Simulation summary

[r²SCAN] Ge₄PrRh₆ [P-6m2, #187] (remark: 4f moments left out): magnetic moment = 0.00 Bohr magnetons per atom
[r²SCAN] ZrRhSi [Pnma]: magnetic moment = 0.00 Bohr magnetons per atom
[r²SCAN] Ga₂MoTi₃ [P-3m1, #164]: magnetic moment = 0.00 Bohr magnetons per atom
[r2SCAN+rVV10] Bi₃Se₄ [R-3m, #166]: magnetic moment = 0.00 Bohr magnetons per atom
[optB86b-vdW] FeB-type PtY: magnetic moment = 0.00 Bohr magnetons per atom
[optB86b-vdW] ilmenite-type potassium metaantimonate: magnetic moment = 0.00 Bohr magnetons per atom
[r²SCAN] Ge₂O₁₂Y₅ [C2/m, #12]: magnetic moment = 0.05 Bohr magnetons per atom
[vdW-DF-cx] CuMg₃Sc₄ [P4/mmm, #123]: magnetic moment = 0.00 Bohr magnetons per atom
[r²SCAN] V2Ru2Ge [I4/mmm]: magnetic moment = 0.00 Bohr magnetons per atom
[r²SCAN] H-phase CSTi₂: magnetic moment = 0.00 Bohr magnetons per atom
[r2SCAN+rVV10] Co₂Ge₂Sr [I4/mmm, #139] (remark: the magnetic order is undecided): magnetic moment = 0.00 Bohr magnetons per atom
[r²SCAN] Li5ReO5 [C2/m]: magnetic moment = 0.00 Bohr magnetons per atom
[r2SCAN+rVV10] O₃Sn₂Sr [Pnma, #62]: magnetic moment = 0.00 Bohr magnetons per atom
[r²SCAN] B₆Fe₂₁W₂ [Fm-3m, #225]: magnetic moment = 1.60 Bohr magnetons per atom
[HSE06] ordered Sc₀.₅In₀.₅N [Pna2₁, #33]: magnetic moment = 0.00 Bohr magnetons per atom
[r²SCAN] CoO₄Te [P2₁/c, #14]: magnetic moment = 0.00 Bohr magnetons per atom